Computed values

Q: What does PET-OMat-S (machine-learned potential) give for NaS2Tl3 [P-4m2]?
A: The softest optical mode frequency at q = 0 (negative if unstable) is -43.27 cm⁻¹.

Task: estimate the HISS result for AgAl2LiSe4 [I-4] (lattice parameters set to LiAgGa2Se4 values).
Answer: bulk modulus B_0 48 GPa

Q: What does SevenNet-l3i5 (machine-learned potential) give for Be2MgS5Zn2 [R3m] (-3% (10-10) biaxial strain, out-of-plane dimension fixed)?
A: The strain energy per atom is 20.21 meV per atom and the half-trace of the in-plane stress tensor (compression negative) is -6.223 GPa.

Task: estimate the Stillinger-Weber (force field) result for HgSSeZn [P3m1] (-4.5% (10-10) biaxial strain, out-of-plane dimension fixed).
Answer: strain energy per atom 51.63 meV per atom and half-trace of the in-plane stress tensor (compression negative) -8.286 GPa

Task: estimate the MACE-MPA-0 (machine-learned potential) result for Ga6O [R-3m].
Answer: mean atomic volume 21 Å^3/atom

Task: estimate the HSE06 result for Cr3N4Nb4W [Amm2] (uniaxial strain ε = +0.5% along [100]).
Answer: DOS within ~0.4 eV of E_F 0.272 states/eV per atom, strain energy per atom 0.501 meV per atom and uniaxial tensile stress (negative in compression) 2.643 GPa

Q: What does LDA give for Hf3S3Se2Te [P3m1] (remark: doubtful: it includes the strain energy of another functional's geometry)?
A: The formation enthalpy is -1.4 eV atom⁻¹.

Q: What does rVV10 give for C15H7Cl2N4O2 [P2_1/c] (under an applied pressure of 2 GPa)?
A: The softest optical mode frequency at q = 0 (negative if unstable) is 28.95 cm⁻¹.

Q: What does PBEsol+DMFT give for Ir9TaV2 [P4/mmm]?
A: The largest lasting magnetic moment of any d shell in the paramagnetic regime is 0.125 μB, the largest equal-time local magnetic moment of any d shell is 1.813 μB and the mass enhancement m*/m is 1.070.

Q: What does PBEsol+DMFT give for CoFe [Pmma] (remark: not the ground state)?
A: The largest lasting magnetic moment of any d shell in the paramagnetic regime is 0.819 μB, the largest equal-time local magnetic moment of any d shell is 1.987 μB and the mass enhancement m*/m is 1.868.

Task: estimate the HSE06 result for Co4Hf3V [P4/mmm] (ε_biax = +2% in the (001) plane).
Answer: calculated bandgap energy 0.0 eV

Q: What does r²SCAN+rVV10 give for AgLaO3 [Pm-3m]?
A: The mean atomic volume is 13 Å^3/atom.

Task: estimate the PET-OMat-S (machine-learned potential) result for Ta2AsP [Imm2] (Imm2 order with 33% unlike pairs).
Answer: formation enthalpy -0.7 eV atom⁻¹

Q: What does r2SCAN give for NiAg2CuO4 [P2/m] (+1% biaxial strain in the (001) plane, other dimensions held)?
A: The total magnetic moment per atom is 0.3 μB per atom.

Q: What does HSE06 give for high-temperature BaO3Si (ε_biax = -2.4% in the (001) plane)?
A: The calculated lowest direct bandgap is 6.672 eV and the median energy of optical excitations is 13.33 eV.

Q: What does LDA give for Hf3IrAu2Al3 [P-62m] (at 12 GPa)?
A: The calculated bandgap energy is 0.0 eV.